Calculations on α-Fe (+4.5% biaxial strain in the (111) plane) with PET-OMat-S (machine-learned potential) yield an E_strain of 41.01 meV atom⁻¹ and an average in-plane stress (tensile positive) of 12.71 GPa.
Calculations on hexagonal ScNbSe4 (P-6m2, No. 187) with LDA yield a formation energy from the elements of -0.95 eV per atom.
With r²SCAN, we obtain for tetragonal TiO2 (P42/nmc, No. 137) (on the lattice of ZrO2) a calculated Eg (direct) of 2.457 eV. In the lab, unstrained TiO2 (anatase, I41/amd) shows a smallest direct gap of 3.5 eV.
Calculations on trigonal Cd3Be3S5Se (P3m1, No. 156) with HSE06@PBE yield a calculated Eg (direct) of 2.605 eV.
With HSE06@PBE, we obtain for monoclinic Sn2Ge2SSe3 (Pm, No. 6) (-1.5% biaxial strain in the (001) plane) a calculated bandgap of 1.01 eV.
With LDA, we obtain for Y3Al5N8 (Cm) (remark: doubtful: it includes the strain energy of another functional's geometry) a formation energy from the elements of -1.56 eV per atom.
Calculations on triclinic La2FeCoO6 (P-1, No. 2) (+3% uniaxial strain along [100]) with mBJ yield a maximum site-projected spin moment of 4.029 Bohr magnetons.
With PBEsol, we obtain for orthorhombic In2CuP (Cmcm, No. 63) a mass density of 6.658 g cm⁻³, a mean NN distance of 2.512 angstrom, a cell parameter a of 11.42 angstrom, a b of 5.712 angstrom, a lattice constant c of 4.959 angstrom and a mean bond length between the In site and its 13 nearest neighbours of 3.269 angstrom.
Calculations on Ge2Ga2Te5 (P-3m1) with PBE yield a calculated bandgap of 0.00 eV.
Calculations on Sr2Ti2Sb2OF2 (I4/mmm) with RPBE yield an average DOS within approximately ±0.2 eV of the Fermi level of 0.412 states/eV per atom.
With vdW-DF2, we obtain for LaAu (Cmcm) (+1% biaxial strain in the (001) plane) an average DOS within approximately ±0.2 eV of the Fermi level of 0.918 states/eV per atom, an avg. Fermi velocity vF of 4.080 10⁵ m/s, an E_strain of 1.364 meV atom⁻¹ and an average in-plane stress (tensile positive) of 0.646 GPa.
With PBEsol, we obtain for monoclinic Ge7Si9 (Pm, No. 6) (-1.2% biaxial strain in the (010) plane) a mean atomic volume of 20.9 Å³/atom.
With PBE, we obtain for rhombohedral In5PAs2Sb2 (R3m, No. 160) (-1.5% biaxial strain in the (0001) plane) (remark: doubtful) an average DOS within approximately ±0.2 eV of the Fermi level of 0.045 states/eV per atom.
Calculations on trigonal Hf2ZrS3Se3 (P3m1, No. 156) (+0.75% biaxial strain in the (0001) plane) with r2SCAN+D3(BJ) yield a hole conductivity effective mass (directional harmonic mean) of 0.287 m_e, an E_strain of 1.328 meV atom⁻¹ and an average in-plane stress (tensile positive) of 1.217 GPa.
With r2SCAN+D3(BJ), we obtain for monoclinic HfCl4 (P2/c, No. 13) (remark: doubtful) a mean NN distance of 2.368 angstrom.
Calculations on half-Heusler LuPtBi with RPBE yield a calculated bandgap of 0.00 eV.